Simulation summary

Cs₃Rb₂CuBiSb [R3m], at 6 GPa / BEEF-vdW / hole conductivity effective mass (directional harmonic mean): 0.914 mₑ
Sc₃Au₂Cu [P3̄m1] / DFT (r2SCAN) / ΔEf: -0.7 eV/atom
Sc₄BiSe₃ [Pmmm] / hybrid DFT (HSE06) / V/N: 22 Å3/atom
wolframite-type MgWO₄, -1.5% uniaxial strain along [010], other dimensions held / DFT-PBEsol / effective mass of electrons: 2.37 mₑ
Ba₂FeMoO₆ [P4/mmm] / hybrid DFT (HSE06) (remark: doubtful) / computed bandgap energy: 0.0 eV
TiCo2NiSi5 [P3m1] / MACE-MPA-0 (machine-learned potential) / V/N: 14 Å3/atom
CaMgPd₂Si₂ [P3̄m1], -0.5% uniaxial strain along [11-20] / PBEsol+DMFT / maximum PM-phase persistent d-shell moment: 0.000 μ_B / largest instantaneous d-shell magnetic moment: 0.674 μ_B / quasiparticle mass enhancement 1/Z: 1.006
Mg2Zn4Se5Te [Cm], -1% biaxial strain in the (100) plane / DFT (r2SCAN) / hole conductivity effective mass (directional harmonic mean): 0.382 mₑ / strain energy per atom: 1.856 meV/atom / average in-plane normal stress (+ tensile, − compressive): -1.138 GPa
CoGa₂SSe₃ [P1] / hybrid DFT (HSE06) (remark: not the ground state; doubtful) / effective mass of electrons: 1.88 mₑ
InCr₄NiSe₈ [F4̄3m] / BEEF-vdW (remark: doubtful) / net magnetic moment μ: 0.8 μB/atom
RbCuCoTe₂ [I4̄m2] / DFT-PBEsol / V/N: 25 Å3/atom
La₃CeCu₂O₈ [Amm2], at 2 GPa / BEEF-vdW / net magnetic moment μ: 0.0 μB/atom
ZrPdSi [P6̄2m] / DFT (r2SCAN) / V/N: 16 Å3/atom
In₃BAs₂Sb₂ [P3m1] / hybrid DFT (HSE06) / computed bandgap energy: 0.0 eV
Ti₂V₃Fe [R3̄m] / HSEsol / bulk elastic modulus: 206 GPa
SmCoGe [P4/nmm], on the lattice of SmCoSi / DFT-PBEsol / net magnetic moment μ: 2.0 μB/atom